## B2 RuGa [Pm-3m]
r2SCAN results
net spin moment: 0.0 μB/atom

## CdGaSbS [Pmn21, No. 31]
r²SCAN+rVV10 results
net spin moment: 0.0 μB/atom

## Mn3Rh13 [Im-3m, No. 229]
r2SCAN results
net spin moment: 0.0 μB/atom

## Pt3Cu3Al2 [Pmmm, No. 47]
PBEsol results
net spin moment: 0.0 μB/atom

## Cs6TiS4 [P63mc, No. 186]
r²SCAN+rVV10 results
net spin moment: 0.0 μB/atom

## Y12Cu5Bi [Immm, No. 71]
r2SCAN results
net spin moment: 0.0 μB/atom

## Fe5GaAl2 [P4/mmm]
r2SCAN results
net spin moment: 1.5 μB/atom

## Ag2SnTe2S [Cc, No. 9]
r2SCAN results
net spin moment: 0.0 μB/atom

## Zr2AlGe [P21/m, No. 11]
r2SCAN results
net spin moment: 0.0 μB/atom

## Sn2Te3 [R-3m, No. 166]
r2SCAN results
net spin moment: 0.0 μB/atom

## AcAlO3 [Pm-3m]
r2SCAN results
net spin moment: 0.0 μB/atom

## CuCo2(PO4)2 [P21/c]
r²SCAN+U results
net spin moment: 0.0 μB/atom

## Ga2SbSe4 [P4/nnc, No. 126]
HSE06+D3 results
net spin moment: 0.0 μB/atom

## lanthanum gallium garnet (La3Ga5O12) [Ia-3d, No. 230]
r2SCAN results
net spin moment: 0.0 μB/atom

## Bi2OSe2 [P4/nmm, No. 129]
r²SCAN+rVV10 results
net spin moment: 0.0 μB/atom

## MgMnP2O7 [C2]
r²SCAN+U results
net spin moment: 0.0 μB/atom

## Sb4SeS2 [R-3m, No. 166]
r²SCAN+D4 results
net spin moment: 0.0 μB/atom

## Ba3In4O9 [R32, No. 155]
r²SCAN0 results
net spin moment: 0.0 μB/atom

## CaY2O4 [Fd-3m, No. 227]
PBE0 results
net spin moment: 0.0 μB/atom

## α-Ta5Si3 [I4/mcm]
r2SCAN results
net spin moment: 0.0 μB/atom

## RuC4O4 [Ibam]
r²SCAN+rVV10 results
net spin moment: 0.0 μB/atom

## Na2SrO2 [P-3m1]
r2SCAN results
net spin moment: 0.0 μB/atom

## Fe3Pt4Ag [P4/mmm, No. 123]
r2SCAN results
net spin moment: 1.4 μB/atom

## SrZr5O11 [P21/c, No. 14]
r²SCANh results
net spin moment: 0.0 μB/atom